First-principles data

formula & functional & remark & log10 k$_{b}$ (s⁻¹ per site, unit coverages) at 300 °C \\
\hline
surface reaction SiI$_{3}$CH$_{3}$_ads → SiI$_{2}$CH$_{3}$_ads + I_ads on single-crystal Mo(110) & harmonic transition-state theory on r2SCAN+rVV10//rev-vdW-DF2 & the same calculation in rev-vdW-DF2 missed its lab check on barriers; it probably has a faster way to split; no saddle, as the path falls straight to the products; a reactant or product has no intact minimum; further bonds break past the saddle & -9.7 \\